Calculated properties

Compound  Case  Functional  Remark  Adsorption energy before reaction (negative if bound) [eV]  Reaction energy (from the separated reactants to the product) [eV]  Reaction energy (from the separated reactants to the product, at the best site found) [eV]
amorphous SiO2 with 4.1 F per nm²  etch step (*O)2SiF2 + HF(g) → (*O)SiF3 + *OH (HF breaking the Si-O back bond; once the site has reacted with 1 HF), at the Si that starts bonded to F at 1.56, F at 1.57, O at 1.60 and O at 1.60 Å, whose 1.60 Å bond breaks, 1.45 nm² cell  RPBE//r2SCAN+rVV10  not checked against measurements; one patch of a glass that a learned potential made; one site of one small amorphous model; the surface is metastable, as it has a lower form  0.15  0.04  -0.25